Calculated properties

| Formula | Symmetry | Functional | Refractive index at long wavelengths | Electronic permittivity | Refractive index at 589 nm | Birefringence at long wavelengths | Birefringence at 589 nm | Onset of direct absorption at 1 per μm [eV] |
|---|---|---|---|---|---|---|---|---|
| zirconium rhodium bismuth antimonide Zr2Rh2BiSb | Pm | r²SCAN shifted to the HSE06 gap | 3.95 | 15.6 | 5.31 | 0.003 | 0.036 | 2.05 |